| crystal | symmetry | theory | calculated band gap [eV] |
|---|---|---|---|
| W2MoS3Se3 | Cm | HSE06@PBE | 1.31 |